{"formula": "calcium copper arsenide CaCu2As2", "sg": "#139", "xc": "DFT-LDA", "electronic density of states near the Fermi level (within about 0.2 eV) [states/eV per atom]": 0.375}
{"formula": "Pd3Zn intermetallic", "sg": "#221", "xc": "LDA (VWN)", "electronic density of states near the Fermi level (within about 0.2 eV) [states/eV per atom]": 1.048, "average band velocity magnitude at EF [10⁵ m/s]": 3.559}
{"formula": "tin cadmium selenide SnCdSe2", "sg": "#59", "case": "with the lattice vectors of SnZnSe2", "xc": "r2SCAN+rVV10", "electronic density of states near the Fermi level (within about 0.2 eV) [states/eV per atom]": 0.026}
{"formula": "Zr4CN", "sg": "Cmmm", "case": "+1% biaxial strain in the (010) plane", "xc": "TPSS", "electronic density of states near the Fermi level (within about 0.2 eV) [states/eV per atom]": 0.616, "strain energy Es [meV/atom]": 3.452, "average in-plane stress (tensile positive) [GPa]": 3.447}
{"formula": "Ta2AlC MAX phase", "sg": "P63/mmc", "case": "-2% biaxial strain in the (11-20) plane", "xc": "DFT (PBEsol)", "electronic density of states near the Fermi level (within about 0.2 eV) [states/eV per atom]": 0.321, "strain energy Es [meV/atom]": 14.15, "average in-plane stress (tensile positive) [GPa]": -7.921}
{"formula": "Ti2PtPdGa2 intermetallic", "sg": "#187", "case": "under 8 GPa pressure", "xc": "WC", "electronic density of states near the Fermi level (within about 0.2 eV) [states/eV per atom]": 0.595}
{"formula": "SrNiSi2", "sg": "R3m", "xc": "WC", "electronic density of states near the Fermi level (within about 0.2 eV) [states/eV per atom]": 0.386, "average band velocity magnitude at EF [10⁵ m/s]": 4.270}
{"formula": "TiVNi2Si4", "sg": "P4/mmm", "xc": "optB86b-vdW", "electronic density of states near the Fermi level (within about 0.2 eV) [states/eV per atom]": 0.619, "near-EF spin polarization [%]": 21.97, "largest single-site spin moment (m_max) [μB]": 0.608}
{"formula": "tantalum molybdenum silicide Ta5MoSi2", "sg": "#115", "xc": "HSE06 hybrid DFT", "electronic density of states near the Fermi level (within about 0.2 eV) [states/eV per atom]": 0.739}
{"formula": "Sr2Zn2Al intermetallic", "sg": "#71", "xc": "MS2", "electronic density of states near the Fermi level (within about 0.2 eV) [states/eV per atom]": 0.576}
{"formula": "TaTi3CN", "sg": "Imm2", "xc": "AM05", "electronic density of states near the Fermi level (within about 0.2 eV) [states/eV per atom]": 0.431}
{"formula": "Sr4ZnIn", "sg": "P4/mmm", "case": "-1.2% uniaxial strain along [001]", "xc": "r2SCAN meta-GGA", "electronic density of states near the Fermi level (within about 0.2 eV) [states/eV per atom]": 0.751, "strain energy Es [meV/atom]": 0.407, "uniaxial normal stress (compression negative) [GPa]": -0.322}